First-principles data

Li<sub>10</sub>BaLa<sub>4</sub>Al<sub>4</sub>SiO<sub>20</sub> (100) in Cm / r²SCAN / surface energy 1.19 J/m2
MnFeCo in P21/m, (013) surface / r²SCAN / surface energy 2.27 J/m2
Nb<sub>10</sub>Ge<sub>7</sub> (10-10) in P-31m / r²SCAN / surface energy 2.07 J/m2
Ga2SiSe in Pna21, (010) surface / r²SCAN / surface energy 0.63 J/m2
Sr2Gd5Sb3Te4 in I4/mmm, (001) surface / r²SCAN / surface energy 0.31 J/m2
inverse spinel NiAl<sub>2</sub>O<sub>4</sub> (001) in Imma / r²SCAN / surface energy 1.74 J/m2
CsAg7Bi8F32 in Imm2, (111) surface / r²SCAN / surface energy 0.31 J/m2
Fe<sub>3</sub>Ni (111) in Cmmm / r²SCAN / surface energy 2.55 J/m2
La<sub>5</sub>W<sub>2</sub>O<sub>12</sub> (11-1) in C2/m / r2SCAN+U+rVV10 / surface energy 1.15 J/m2
HfTiPd6 in P63/mmc, (0001) surface / r²SCAN / surface energy 1.73 J/m2
NaCoTiO<sub>4</sub> (010) in P-1, no spin / r²SCAN / surface energy 0.61 J/m2
Zr3Ti4Al13 in P4/mmm, (100) surface / r²SCAN / surface energy 1.70 J/m2
SnGe<sub>2</sub> (10-11) in P-3m1 / r²SCAN / surface energy 0.91 J/m2
CaLa3Hf2Ru2O12 in P1, (101) surface / r²SCAN / surface energy 1.32 J/m2
Rb2SiBr4 in P21/m, (10-1) surface, another cut / r²SCAN / surface energy 0.10 J/m2
Mg<sub>2</sub>HfSn<sub>2</sub>Se<sub>8</sub> (010) in P2<sub>1</sub> / r2SCAN+rVV10 / surface energy 0.39 J/m2